formula  space group  theory  remark  result
Sc2CN  P4/mmm  LDA  -  ΔE_f -1.2 eV/atom
Pt3IrSi4  Pm  PBE+SOC  -  mean density of states in a window of roughly ±0.2 eV centred on E_F 0.236 states/eV per atom
As3Sb  Pm  PBEsol  without LO-TO splitting  top zone-centre optical mode 211 1/cm
SnGeBi2Te5  R3m  HSE06  doubtful: the gap is so narrow that the bands may be crossed or inverted  calculated bandgap energy 0.1 eV